With HSE06, we obtain for NbCo4Ga (F-43m, no. 216) a mean density of states in a window of roughly ±0.2 eV centred on EF of 0.556 states/eV per atom, a G_VRH of 89.71 GPa, a modulus of elasticity (Hill average) of 239.7 GPa, an elastic stiffness c11 of 349.6 GPa, an elastic stiffness c12 of 191.0 GPa and an elastic stiffness c44 of 97.41 GPa.

Calculations on LiSc2TaO6 (R3, no. 146) ((0001) biaxial strain, ε = +2.25%) with WC yield a volume of 12 Å3/atom.